Task: estimate the ωB97X-D3(BJ) result for gaseous TaCl4(acac)⁺ (doublet, cation of: (acetylacetonato)tetrachlorotantalum).
Answer: ZPE 3.198 eV

Q: What does transition-state theory on HSE06-D3(BJ)//r2SCAN+rVV10 give for the reaction BuSH → SBu* + H* (by S-H scission, opening one of the surface's Si-Si bonds; BuSH = butanethiol) on Si(100)-(2×1) surface with one NH2 and one H per dimer and all NH2 groups aligned on one side of the row (1.18 nm² cell, gas at 10 Pa) (remark: r2SCAN+rVV10 missed its lab check on sticking probabilities; with estimated vibrations)?
A: The log10 of the surface reaction rate constant relative to the adsorbed state, k in s⁻¹, T = 250 °C is -5.3.

Task: estimate the r2SCAN-D4//ωB97X-D3(BJ) result for the NCO⁻ + PH2 fragmentation channel in DEA to gaseous PH2(NCO) (remark: not checked against measurements).
Answer: reaction threshold energy from thermochemistry at 0 K 0.04 eV

Task: estimate the HSE06 on r2SCAN geometries result for an O atom (bonded to 2 In, 1 Ga and 1 Zn; 3.24 Å from the defect) at an O vacancy (charge 0; the missing O was bonded to 2 In and 1 Ga; nearest metals In at 2.2 Å, In at 2.3 Å, Ga at 2.9 Å, In at 3.0 Å and Zn at 3.4 Å) in amorphous oxide with a metal composition of In:Ga:Zn = 2:3:1 (remark: such values missed their lab check; a learned potential made the glass; it may ionize in a larger cell).
Answer: ¹⁷O quadrupolar coupling constant C_Q -3.25 MHz